DFT results

[BEEF-vdW] ScMnCo2C (P2/m): electronic density of states near the Fermi level (within about 0.4 eV) = 0.738 states/eV per atom, spin polarization near the Fermi level = -47.48 %, maximum local spin moment = 1.226 μB